bare amorphous InGaZnO<sub>4</sub> substrate, surface Ga atom (bonded to 3 O, and to C of the adsorbate; 2.4 Å below the adsorbate-free surface's top heavy atom) beside reacted GaEt3 (split into C4H10Ga (on O) and C2H5 (on Ga)), adsorption density 0.86 nm⁻² by r²SCAN+rVV10 (remark: one small patch, and a learned potential made the glass; other products may be lower) → shortest bond length Ga-O 1.86 Å, longest bond length Ga-O 1.99 Å, bond length Ga-C (to the adsorbate) 1.95 Å